First-principles data

Cr₃Mo₃Si₂ in R32, No. 155 / DFT-LDA (remark: doubtful: it includes the strain energy of another functional's geometry) / energy of mixing from Cr3Si and Mo3Si in the Pm-3n structure 44.93 meV/atom